Computed values

An interstitial gold atom in m-hafnium oxide (charge 0, spin 1/2, about C1 symmetry, nucleus: O with 3 Hf at 2.15 to 2.31 Å and 1 Au at 2.17 Å, 2.17 Å from the atom with the most spin) was studied in PBEsol on HSE06 geometries (remark: this charge is never the stable one), where its isotropic part of the ¹⁷O hyperfine tensor equals -22.9 MHz, its ¹⁷O anisotropic HFCC A_aniso (A∥ = A_iso + 2A_aniso) equals -12.2 MHz, its ¹⁷O CQ equals -2.98 MHz and its net unpaired spin inside the atomic Voronoi polyhedron equals 0.073 electrons.
The hydrogen-vacancy pair (H(i)–V(Si)) in α-quartz silica (charge -2, spin 1/2, about C1 symmetry, nucleus: O with 2 Si at 1.58 to 1.87 Å, 2.3 Å from the atom with the most spin) was studied in HSE06, where its isotropic part of the ¹⁷O hyperfine tensor equals -61.7 MHz, its ¹⁷O anisotropic HFCC A_aniso (A∥ = A_iso + 2A_aniso) equals -12.2 MHz, its ¹⁷O CQ equals -5.75 MHz, its EFG asymmetry parameter η equals 0.19, its net unpaired spin inside the atomic Voronoi polyhedron equals 0.070 electrons and its integrated s spin density inside the atomic PAW sphere equals 0.008 electrons.
Within DD-PBE0 on HSE06 geometries, an interstitial iron atom in sapphire (alumina) (charge +1, spin 3/2, about Ci symmetry, nucleus: O with 4 Al at 1.88 to 2.04 Å and 1 Fe at 2.08 Å, 2.08 Å from the atom with the most spin, mean of 2 alike) is found to have an isotropic part of the ¹⁷O hyperfine tensor of -14.6 MHz, a ¹⁷O anisotropic HFCC A_aniso (A∥ = A_iso + 2A_aniso) of -2.72 MHz, a ¹⁷O CQ of 1.79 MHz and a net unpaired spin inside the atomic Voronoi polyhedron of 0.036 electrons.